Computed values

Pt2Au, (0001) thin film, approx. thickness: 14 Å, orientation: {111} (parent cubic basis), substitution: Ir for outermost Pt
functional: HLE17
N(E) within ~0.2 eV of EF: 1.614 states/eV per atom

Hf2Ta3, (001) thin film, approx. thickness: 9 Å, orientation: {433} (parent cubic basis), substitution: Ti for outermost Hf
functional: DFT (r2SCAN)
N(E) within ~0.2 eV of EF: 1.192 states/eV per atom

Nb5Mo4Fe in No. 123
functional: HISS
N(E) within ~0.2 eV of EF: 0.516 states/eV per atom
spin polarisation in the vicinity of the Fermi level: -0.54 %
maximum site-projected spin moment: 2.730 μB

Au3Cu in No. 59, (100) slab, thickness t = 11.6 Å
functional: HSE12s
remark: doubtful
N(E) within ~0.2 eV of EF: 0.243 states/eV per atom

Co4PtNi8 in No. 12, (100) slab, thickness t = 3.9 Å
functional: hybrid DFT (HSE06)
N(E) within ~0.2 eV of EF: 0.220 states/eV per atom
spin polarisation in the vicinity of the Fermi level: 5.98 %
maximum site-projected spin moment: 2.326 μB

Sr3PdSn3Bi2, (10-10) thin film, roughly 14 angstroms thick, using the ordered phase's crystallographic axes
functional: WC
N(E) within ~0.2 eV of EF: 0.352 states/eV per atom

CaZn2GaSi in No. 119, (100) slab, thickness t = 4.0 Å
functional: HSEsol
remark: doubtful
N(E) within ~0.2 eV of EF: 0.317 states/eV per atom

TaNb3Mo in No. 2, (010) slab, thickness t = 10.3 Å
functional: HISS+SOC
N(E) within ~0.2 eV of EF: 0.782 states/eV per atom